## gaseous NbOCl, name: chlorooxoniobium
ωB97M-V//ωB97X-D3(BJ) results
E(cation, optimized) − E(cation, neutral geometry): -0.15 eV
anion relaxation energy (E$_{relaxed}$ − E$_{neutral}$ geometry): -0.19 eV

## *N$_2$H$_4$ → *NH$_2$NH + *H on Mo(110) predosed with oxygen to 8.0 atoms nm⁻², surface cell area 1.12 nm²
optB88-vdW//rev-vdW-DF2 results
remark: the same calculation in rev-vdW-DF2 missed its lab check on clean surfaces' barriers; the barrier may be too high, as the path starts above the reactants' lowest state
E$_a$ from the adsorbed reactant: 1.11 eV
reverse activation energy relative to the separately adsorbed products: 1.77 eV
transition-state energy relative to that on the clean surface, both referenced to the gas phase: 0.42 eV

## a-ZrO$_2$ on a-Al$_2$O$_3$, Zr atom (bonded to 6 O at 2.00 to 2.73 Å; 2.0 Å from the defect's centre; 0.5 Å into the amorphous ZrO2 from the interface) at an O vacancy (charge 0; 0.6 Å into the amorphous ZrO2 from the interface) in a stack
r2SCAN ΔSCF on HSE06 geometries results
remark: atoms' shifts narrowly missed their lab check; one small model of the interface
Zr 3d XPS peak shift toward higher binding energy from the average position inside the amorphous ZrO$_2$ before the defect is introduced: -0.53 eV

## gaseous GeHI3, name: triiodogermane
CCSD(T)//ωB97X-D3(BJ) results
vertical ionization potential: 9.46 eV

## gas-phase ion-pair dissociation e⁻ + CF$_3$CH$_2$OCF$_2$CHF$_2$ → CHF$_2$CFOCH$_2$CF$_3$⁺ + F⁻ + e⁻, parent molecule: 1,1,2,2-tetrafluoroethyl 2,2,2-trifluoroethyl ether
PBE0-D3(BJ)//ωB97X-D3(BJ) results
remark: not checked against measurements
thermodynamic threshold (T = 0 K): 9.46 eV

## amorphous In-Ga-Zn oxide (In:Ga:Zn = 4:1:1), O atom (of a hydroxyl; neighbours Zn at 2.08 Å (which has 4 O), In at 2.17 Å (5 O), In at 2.31 Å (5 O); H at 1.009 Å; 1.01 Å from the defect) at interstitial H (charge +1; as a hydroxyl; nearest metals Zn at 2.4 Å, In at 2.5 Å, In at 2.6 Å, In at 2.7 Å and In at 2.7 Å), 1 eV broadening, energy scale calibrated to ZnO's measured peak
r2SCAN with a full core hole results
remark: not checked against measurements; a learned potential made the glass
peak absorption cross section at the oxygen K edge (1st peak out of 2): 0.59 Mb
O K-edge absorption cross section at the 2nd of 2 peaks: 1.53 Mb

## hydroxylated α-cristobalite SiO$_2$(101) with 4.9 single silanols per nm², reaction O-WF5* + ZnEt2 → O-WEtF4* + ZnEtF (ligand swap with a co-reactant; following O-H* + WF6 → O-WF5* + HF; the grafted W is bonded to one O of the surface), 1.63 nm² surface cell
rev-vdW-DF2//r2SCAN+rVV10 results
remark: not checked against measurements
pre-reaction adsorption energy, negative when bound: -0.56 eV
ΔE$_{rxn}$ from the separated reactants to the separated products: 0.45 eV
best-site reaction energy including product desorption, from separated reactants to separated products (best of the sites found): 0.32 eV
E$_{rxn}$ with the gaseous product still adsorbed, relative to the separated reactants: -0.78 eV
ΔE$_{des}$ of the gaseous product: 1.23 eV

## isolated Ru(ads) on biaxially strained Ir(111) (ε = −3%, compressive)
r2SCAN+rVV10 results
remark: this method missed its lab check on metal adatoms
energy of adsorption from the free atom (negative for stable adsorption): -4.710 eV

## P21/c monoclinic HfO$_2$ with cation-site Sc (6.25%) and anion-site F (3.12%), cell and ions relaxed to zero stress, single Hf$_{30}$Sc$_2$O$_{62}$F$_2$ SQS cell
r2SCAN+rVV10 results
remark: not checked against measurements
shortest edge length of the pseudo-cubic unit cell: 5.097 Å
intermediate pseudocubic lattice constant: 5.175 Å
largest pseudocubic lattice parameter: 5.268 Å

## gaseous tricarbonyl(methylcyclopentadienyl)manganese (Mn(MeCp)(CO)3), Mn atom (bonded to 8 C), isolated molecule
RPBE ΔSCF on r2SCAN+rVV10 geometries results
remark: its lab check passed, but lacked some of these elements; its calibration, in a metal, may not carry over; less sure for a transition metal in a compound
Mn 2p3/2 binding energy (referenced to the vacuum level, calibrated to one measured line): 646.06 eV

## bare W(110), reaction [CH2O]* + Mo(NtBu)2(NMe2)2 → NMe2* + [CH2O]Mo(NtBu)2(NMe2)* (Mo(NtBu)2(NMe2)2 = bis(tert-butylimido)bis(dimethylamido)molybdenum) at a full inhibitor layer of trimethoxy(propyl)silane (bound by Si(nPr)(OMe)3 → SiC5H13O2* + CH2O* + ½ H2; 2.0 per nm²), 1.48 nm² cell
rev-vdW-DF2//r2SCAN+rVV10 results
remark: not checked against measurements
reaction energy from the separated reactants to the adsorbed products: 1.35 eV

## gaseous CoClBr, name: bromochlorocobalt
ωB97M-V//ωB97X-D3(BJ) results
GS spin multiplicity: 4